Simulation summary

formula & case & functional & remark & result \\
\hline
amorphous indium zinc oxide with an atomic In:Zn ratio of 1:1 & O atom (neighbours In at 2.01 Å (which has 4 O), In at 2.07 Å (6 O), In at 2.10 Å (6 O)), quenched, defect-free, sample ID 7 & HSE06 ΔSCF on r2SCAN geometries & not checked against measurements; a learned potential made the glass & oxygen 1s core-level binding energy minus its mean value in the film without defects 0.06 eV \\
HfSiO4/Si(001) & O atom (bonded to 2 Si at 1.65 Å with an angle of 143°; 1.7 Å from the defect's centre; at the interface) at a Si dangling bond (backed by two Si and one O) (charge 0; spin moment 1 μB; 0.6 Å into the Si from the interface) in a stack & PBEsol ΔSCF on HSE06 geometries & atoms' shifts narrowly missed their lab check; one small model of the interface; the mean of any spin-split line & O 1s core-level shift (CLS) referenced to the same atom in the defect-free cell -0.09 eV \\
pristine MgO (100) facet & O atom (bonded to C, and to Mg of the surface; one of 2 alike) of intact adsorbed CoCp(CO)2, adsorbate coverage of 0.71 per nm² & PBEsol ΔSCF on r2SCAN+rVV10 geometries & not checked against measurements; less sure, as electrons probably drifted into a level that the hole pulls down & core-level O 1s binding-energy shift (relative to O bonded to C in gaseous CoCp(CO)2) -0.40 eV \\
amorphous Ga-Zn oxide (Ga:Zn = 1:2) & O atom (of a hydroxyl; neighbours Zn at 2.05 Å (which has 3 O), Zn at 2.08 Å (5 O), Zn at 2.16 Å (5 O); H at 0.968 Å; 0.97 Å from the defect) at interstitial H (charge -1; as a hydroxyl; nearest metals Zn at 2.2 Å, Zn at 2.4 Å, Zn at 2.4 Å, Zn at 2.4 Å and Zn at 2.7 Å) & HSE06 ΔSCF on r2SCAN geometries & a learned potential made the glass; metals trap two of the electrons, and in HSE06 such forms are almost never as stable as charge +1; includes a lasting rearrangement of the glass; without the cell's charged background, about 0.2 eV higher per unit of positive charge & oxygen 1s core-level binding energy minus its mean value in the film without defects 1.07 eV \\